Simulation summary

In3GaO6 in R3, -0.75% biaxial strain in the (0001) plane by PET-OMat-S (machine-learned potential) -> E_strain 1.278 meV/atom, mean in-plane stress (negative in compression) -2.286 GPa
SrBaHf2O6 in P4/mmm, -1.5% uniaxial strain along [110] by HSE06@PBE -> calculated band-gap energy 5.40 eV
Sc2AlGaO6 in R3 by HSE06 -> calculated direct band gap 6.606 eV
AlInO₃ in P6₃/mmc by GGA-PBEsol -> unit-cell edge length a 3.256 Å, lattice parameter c 11.91 Å, calculated density 5.767 g cm⁻³, average nearest-neighbour interatomic distance 1.940 Å, distance from aluminum to the closest atom in its first coordination shell 1.880 Å, distance from Al to its farthest first-shell neighbor 1.884 Å
PtCo2Ni in P3m1, -2.4% uniaxial strain along [1-100], other dimensions held by GGA-PBEsol -> mean density of states in a window of roughly ±0.2 eV centred on EF 0.859 states/eV per atom, avg. Fermi velocity vF 3.624 10⁵ m/s, spin polarization near the Fermi level -59.30 %, maximum local spin moment 1.724 Bohr magnetons, tension-positive uniaxial stress -11.12 GPa
Cu3CrMn2O6 in C2/m by PBE+U -> maximum local spin moment 4.000 Bohr magnetons
BaS₆SrZr₂ in P-6m2 by optB88-vdW -> mean atomic volume 25.1 Å³ per atom
O₅Ta₂ in Pmmn, under uniaxial strain of -2.25% in the [010] direction by GGA-PBE -> electron band mass 0.51 m0
F₈Ni₂Y in I-42m by PBE+U -> maximum local spin moment 1.990 Bohr magnetons
Sr2GaSbO6 in Fm-3m, +2% biaxial strain in the (110) plane, other dimensions held by GGA-PBEsol -> electron band mass 0.17 m0
Mg₂O₅Zn₃ in R3m by PBEsol+D3(BJ) -> calculated direct band gap 1.304 eV [experiment: Zn0.6Mg0.4O (alloy, wurtzite, P63mc): optical gap 4.35 eV (film, 298 K, approximate, excitonic absorption edge, barrier layers, optical transmittance)]
Fe₂NiPt₃ in P2/m, shear strain of +1.5% between the [001] and [010] directions by GGA-PBE -> average nearest-neighbour interatomic distance 2.652 Å, distance from nickel to the closest atom in its first coordination shell 2.673 Å, distance from Ni to its farthest first-shell neighbor 2.726 Å